DFT results

1. AcLaTl$_{2}$Te$_{3}$Se in C2/m, biaxial ε$_{∥}$ = -1%, (001) plane: HSE06 theoretical energy gap 1.77 eV
2. Al2OTe2 in Imm2: HSE06 atomic volume 29.1 Å³/atom
3. RbCrVCl$_{6}$ in P-31c, biaxial ε$_{∥}$ = +1%, (0001) plane: r2SCANh theoretical energy gap 1.59 eV
4. C$_{10}$Br$_{22}$ in P-1: HSE06+D3(BJ) (remark: doubtful: the cells may differ in a second way, such as a distortion that only some of them made, so their differences needn't come from the stated change) min. optical phonon freq. at Γ (imag. as negative) 12.25 1/cm